[GGA-PBEsol] trigonal Zn₂Ga₃Ge₅ (P3̄m1): magnetic moment = 0.0 Bohr magnetons per atom
[HSEsol] cubic KNa₂Sb (Fm3̄m): magnetic moment = 0.0 Bohr magnetons per atom
[r²SCAN] Ni4Mn3Fe2Si3O16 (R3m): magnetic moment = 0.5 Bohr magnetons per atom
[r²SCAN] trigonal FeCoNi₂Ge₂ (P3̄m1): atomic volume = 12 Å^3/atom